DFT (r2SCAN) predicts that BaRu₂O₆ (barium ruthenium oxide) (P3̄1m) has an average volume per atom of 15 Å³/atom.

DFT (r2SCAN) gives Cd₃MoN₄ (cadmium molybdenum nitride) (Pmn2₁) a ΔH_f of -0.1 eV/atom.

DFT (PBEsol) gives Lu₂Y₂GaN₅ (lutetium yttrium gallium nitride) (R3̄m) a bulk modulus B_0 of 182 GPa.

MACE-MPA-0 (machine-learned potential) gives WMnRuAl (F-43m) a ΔH_f of -0.3 eV/atom.

vdW-DF-cx predicts that intermetallic VFe₂Cu (I4̄m2) (remark: doubtful) has a net magnetization of 0.7 μ_B/atom.

vdW-DF3-opt2 gives ordered In₀.₂₅Al₀.₇₅As (I4̄2m) an average volume per atom of 24 Å³/atom.

HISS gives TiPtS2Se2 (P-3m1) (at 6 GPa) an average DOS within approximately ±0.2 eV of the Fermi level of 0.064 states/eV per atom.

DFT (r2SCAN) gives intermetallic HfAuLi₂ (F4̄3m) a crystallographic density D_x of 9.748 g/cm³, a mean nearest-neighbour distance of 2.782 angstrom, a cell parameter a of 6.425 angstrom and an average Li-site bond length (8 nearest neighbors) of 2.782 angstrom.